Computed values

Compound  Space group  Case  experiment  Functional  Remark  Theoretical minimum direct band gap [eV]
HgZnSe2 (mercury zinc selenide)  I-42d  (110) face, film thickness 8.3 Å  -  HSE  -  1.924
Hf2PtSe3Te3  Cm  2D sheet, 1-layer  -  HSE06+D3  doubtful: the cells may differ in a second way, such as a distortion that only some of them made, so their differences needn't come from the stated change  0.929
BaZrN2  -  (100) film, about 10 Å thick, with Ca for the outermost Ba  -  HSE  -  2.139
InBr2 (indium bromide)  Pnna  (001) face, film thickness 5.2 Å  -  r²SCAN  -  3.191
Sn2Ge2S3Se5  Pm  -  -  PBEsol+D3(BJ)  -  0.488
K2PdF4  C2/m  (110) surface, 15.0 Å film  -  HSE  -  4.237
SrCO3  P21/m  (010) surface, 5.1 Å film  -  HSE  -  5.763
LaAgF4 (lanthanum silver fluoride)  P4/mmm  (101) face, film thickness 13.2 Å  -  GGA-PBEsol  -  2.730
Mg2PbS3  P-3m1  (11-20) surface, 3.8 Å film  -  HSE  -  3.546
GaAl3P3As  P3m1  -  -  HISS  -  2.757
RaCoO6At  P312  (11-20) surface, 5.2 Å film  -  GGA-PBEsol  -  0.265
GaAlB2P4  Cm  (010) surface, 3.5 Å film  -  r²SCAN  -  1.851
GaAl2As2Sb  Imm2  (010) surface, 18.5 Å film  -  HSE  -  1.752
Pb3S2I2(110)  C2/m  film thickness 12.3 Å  -  GGA-PBEsol  -  1.665
ScAlN2  P4/nmm  -  -  HSEsol  -  1.220
BiTeS(001)  C2/m  film thickness 16.9 Å  -  HSE  -  0.760
Bi2Se3 (bismuth selenide)  R-3c  (0001) face, film thickness 6.5 Å  bulk Bi2Se3 (tetradymite, R-3m): band gap 0.27 eV (298 K)  MS-PBEl  -  1.086
BaMgAsF(100)  P4/nmm  film thickness 8.7 Å  -  N12-SX  -  2.029
Ba7Sb4O(010)  C2/m  film thickness 8.5 Å  -  GGA-PBEsol  -  0.507
NaP (sodium phosphide)  P212121  (001) face, film thickness 10.0 Å  -  TASK  doubtful: the result may have an error that comes from the set-up or the analysis  2.027
Al2BAs3  -  film with its surfaces parallel to the (010) planes, roughly 11 angstroms thick, using the ordered phase's crystallographic axes  -  HSE12s  -  1.446
CdHg2Zn2Se5  Imm2  (010) surface, 8.3 Å film  -  HSE  -  1.667
RbNaHg2Br6  R-3  -  -  vdW-DF2  -  1.968
Al2PAs  -  film with its surfaces parallel to the (110) planes, thickness: approx. 8 Å  -  HSE  -  2.212